Simulation summary

rutile (titanium dioxide) by r2SCAN => energy of formation -3.31 eV per atom [experiment: formation enthalpy -218 kcal/mol (rutile)]
Sc2Fe3Ag3O3F12 (R32) by r2SCAN => gain of the lowest order found, collinear or not, over the try's own 13.8 meV per magnetic atom, gain of a non-collinear order with the crystal held 22.5 meV per magnetic atom, angle between the nearest spins that lie on no one line 120 °, gain of a non-collinear order over the lowest collinear one 13.8 meV per magnetic atom, gain of a non-coplanar order over the lowest flat or collinear one 0.0 meV per magnetic atom, lead of the lowest order, collinear or not, over parallel spins 283 meV per magnetic atom